formula & symmetry & case & theory & remark & lattice thermal conductivity at 300 K for a defect concentration of 1 × 10¹⁷ cm⁻³ [W/m-K] & κ_L at 300 K with 1 × 10¹⁸ defects/cm³ [W/m-K] & lattice thermal conductivity (LTC) with 1 × 10^19 defects/cm^3 at T = 300 K [W/m-K] & κ_ph (T = 300 K, N_def = 1 × 10²⁰ cm⁻³) [W/m-K] & lattice part of the thermal conductivity at 300 K with 1 × 10²¹ defects per cm³ [W/m-K] \\
\hline
ZnInGaO4 & R3m, No. 160 & tungsten dopant on an indium site (W_In), ordered model, q = +2, 1 unpaired electron(s), no phonon–free-carrier scattering, direction-averaged & r²SCAN + T-matrix and Boltzmann transport & this method missed its lab check on dopants that give free carriers; the defect's scattering is probably a little low; leaves out scattering by the defect's spin or reorientation; the change in the bonds probably reaches beyond the atoms calculated; the real, disordered material conducts heat much less well & 24.0 & 23.8 & 22.8 & 17.9 & 9.65 \\